{"compound": "CoIr3", "space_group": "I4/mmm", "method": "PBEsol", "net magnetic moment μ [μ_B/atom]": 0.0}
{"compound": "tetragonal Ti2MoAl", "space_group": "P4/mmm", "method": "r2SCAN", "net magnetic moment μ [μ_B/atom]": 0.0}
{"compound": "triclinic ordered Ge0.125Si0.875", "space_group": "P1", "method": "r2SCAN", "net magnetic moment μ [μ_B/atom]": 0.0}
{"compound": "kesterite Cu2BeSnSe4", "method": "r2SCAN", "net magnetic moment μ [μ_B/atom]": 0.0}